Calculated properties

According to r²SCAN, NbZn5 in Cmmm has a reflectance (λ = 450 nm) of 46 %, a reflectance (λ = 550 nm) of 48 %, a reflectance (λ = 633 nm) of 50 % and a reflectance (λ = 650 nm) of 49 %.
According to r²SCAN, C4 La2 Ru1 in Ibam, no. 72 has a reflectance (λ = 450 nm) of 38 %, a reflectance (λ = 550 nm) of 43 %, a reflectance (λ = 633 nm) of 41 % and a reflectance (λ = 650 nm) of 41 %.
At the r²SCAN level, Ba6 In1 Mg5 in Immm, no. 71 shows a reflectance (λ = 450 nm) of 50 %, a reflectance (λ = 550 nm) of 57 %, a reflectance (λ = 633 nm) of 54 % and a reflectance (λ = 650 nm) of 52 %.
According to r²SCAN, Ba2InGa7 in P-4m2 has a reflectance (λ = 450 nm) of 63 %, a reflectance (λ = 550 nm) of 58 %, a reflectance (λ = 633 nm) of 58 % and a reflectance (λ = 650 nm) of 58 %.